Computed values

- RhAl$_{2}$Cu$_{2}$ in P4/m, -1.5% biaxial strain in the (001) plane: LDA (VWN) density of states N(E) averaged over approximately E$_{F}$ ± 0.2 eV 0.417 states/eV per atom
- In$_{2}$B$_{2}$PAs$_{3}$ in Cm: GAM cell volume per atom 20.3 Å3/atom
- MnPd$_{3}$Cu$_{4}$ in Immm: BEEF-vdW density of states N(E) averaged over approximately E$_{F}$ ± 0.2 eV 0.316 states/eV per atom, spin polarisation near the Fermi level -22.67 %, highest spin moment of any atom 3.937 μ_B
- IrPd$_{5}$Si$_{3}$ in I-4m2: PBEsol cell volume per atom 14.9 Å3/atom
- CsRbSrH4 in Cmcm: PET-OMat-S (machine-learned potential) B$_{0}$ 15 GPa
- Au3In4Sn in P4mm: rev-vdW-DF2 density of states N(E) averaged over approximately E$_{F}$ ± 0.2 eV 0.342 states/eV per atom
- ZrSiSe$_{4}$ in I4$_{1}$/a: SevenNet-l3i5 (machine-learned potential) lowest optical phonon frequency at Γ (imaginary shown as negative) 52.96 cm-1
- C$_{2}$H$_{4}$N$_{2}$Se$_{2}$ in P2$_{1}$/c: PET-MAD-S 1.6+D3(BJ) (machine-learned potential) (remark: doubtful: it relaxed to a cell whose proportions differ from the given one's by over 8%) cell volume per atom 12.9 Å3/atom
- W$_{2}$Pt$_{3}$ in I4/mmm: PET-OMAD-S (machine-learned potential) B$_{0}$ 286 GPa
- Ca4SnTe5 in I4/mmm, at 3 GPa: r2SCAN directionally averaged hole effective mass (harmonic mean) 0.084 mₑ
- CdCu$_{4}$S$_{5}$ in I-4: r2SCAN cell volume per atom 18.6 Å3/atom
- CaZnSb$_{2}$ in I4/mmm: SG4 cell volume per atom 24.3 Å3/atom